Calculated properties

r2SCAN meta-GGA gives cubic Ta (Im-3m) (fully relaxed (110)[001] shear deformation) a lowest phonon frequency (over a small supercell's wavevectors without the translations, negative if imaginary, at 10.5% shear strain) of 0.56 THz and a lowest phonon frequency (over a small supercell's wavevectors without the translations, negative if imaginary, at 14% shear strain) of 0.39 THz.